We ran SevenNet-0 (machine-learned potential) on ilmenite-type ZnGeO₃ and found that its V/N is 10 A^3/atom. When Be₂MgPN in C2/m, no. 12 is calculated with DFT-PBEsol, the average distance from N to its 4 nearest neighbors is 1.858 angstrom and the average distance from P to its 4 nearest neighbors is 2.139 angstrom. We ran PET-MAD-S 1.6+D3(BJ) (machine-learned potential) on Nb substituting for Mo in WMoTe4 in P-6m2 (1 in 4) and found that its substitution energy is -0.9 eV. When a (100) slab of Cu₂SrO₃ in Cmmm, no. 65 (3.9 Å slab) is calculated with WC (remark: doubtful: it includes the strain energy of another functional's geometry), the surface energy is 1.1 J/m^2. When Pb₃SnCs₄I₁₂ in Pm, no. 6 is calculated with DFT-PBE, the V/N is 48 A^3/atom. When NbTaTiC₃ in Imm2, no. 44 is calculated with DFT (r2SCAN), the density of states within about 0.2 eV of the Fermi energy is 0.296 states/eV per atom. When a (001) slab of TiSi2-type TiGe₂ (11.0 Å slab) is calculated with PET-OMAD-S (machine-learned potential), the surface energy is 1.6 J/m^2. We ran DFT-PBEsol on the (010) surface of Ag2CuAl2 in Immm (3.9 Å film) and found that its surface energy is 1.5 J/m^2. We ran DFT-PBEsol on W₂TaC₃ in P6̄m2, no. 187 and found that its density of states within about 0.4 eV of the Fermi energy is 0.362 states/eV per atom. When GaIn₅PSb₂As₃ in Cm, no. 8 is calculated with SevenNet-l3i5 (machine-learned potential), the Hill-averaged shear modulus G_H is 20.32 GPa, the isotropic Young's modulus in the Voigt–Reuss–Hill (VRH) scheme is 53.11 GPa, the largest normal-mode wavenumber at the simulation cell's Brillouin-zone center is 315.4 1/cm and the alloy formation enthalpy from the Cm parent compounds In₅GaPSb₅ and In₅GaPAs₅ is -2.209 meV/atom. We ran BLYP on a (010) slab of CsGeBr₂Cl in Cm, no. 8 (16.0 Å slab) and found that its ionization potential (IP) is 5.5 eV. We ran DFT-PBEsol on Li3AgH4F8 in R-3m and found that its electron band mass is 0.70 m_e. When C incorporated on the N sublattice (next to 2 Hf and 4 Ti) in Ti₃HfN₂ in Pmn2₁, no. 31 (25% C doping) is calculated with WC, the density of states within about 0.4 eV of the Fermi energy is 0.555 states/eV per atom. When an ultrathin sheet of BiSb₃O₄Br₄ is calculated with DFT-PBEsol (remark: doubtful), the electron affinity is 4.8 eV. When a (010) slab of GaInAsP in Pmc2₁, no. 26 (14.3 Å slab) is calculated with AM05, the calculated VBM–CBM gap is 0.8 eV. We ran MACE-MPA-0 (machine-learned potential) on AlCoRu in I4mm, no. 107 and found that its V/N is 12 A^3/atom. We ran HSE06@PBE on Hg substituting for Na in nitratine (NaNO3) in R-3c (1 in 8) and found that its calculated energy separation between the highest filled and lowest empty states is 1.043 eV, its cell spin magnetic moment is 1 Bohr magnetons and its maximum local spin moment is 0.344 Bohr magnetons. When Ga₃BP₃Sb in P3m1, no. 156 is calculated with DFT-PBEsol, the a is 3.772 angstrom and the unit cell dimension c is 12.75 angstrom. We ran DFT-PBE on Ni incorporated on the Co sublattice in C15 Co₂Ta in Fd3̄m, no. 227 (site fraction 1/16) and found that its substitution energy is 0.0 eV. When the neutral vacancy in Pt in Fm3̄m, no. 225 (27-atom simulation cell, with respect to the elemental phases) is calculated with EAM (force field), the energy of formation is 2.0 eV. Experiment gives Pt (fcc, Fm-3m) a vacancy formation energy of 1.32 eV. We ran PET-OMat-S (machine-learned potential) on a neutral Cd antisite on the Zn site (next to 1 S and 3 Se) in ZnCdSSe in P3m1, no. 156 (32-atom simulation cell, with respect to the elemental phases) and found that its energy of formation is 0.3 eV. We ran DFT-PBE on a (100) slab of CdZn₂O₃ in Cmc2₁, no. 36 (15.4 Å slab) and found that its average distance from each atom to its closest neighbor is 2.000 angstrom, its slab thickness between the outermost nuclei is 13.90 angstrom and its separation of the closest pair of atoms is 1.873 angstrom. When B substituting for Ga in wurtzite GaN in P63mc (1 in 18) is calculated with DFT (r2SCAN) (remark: doubtful: it includes the strain energy of another functional's geometry), the substitution energy is 0.5 eV. When SrCaC₂H₄O₆Cl₂ in Cm, no. 8 is calculated with DFT (LDA), the calculated VBM–CBM gap is 3.5 eV.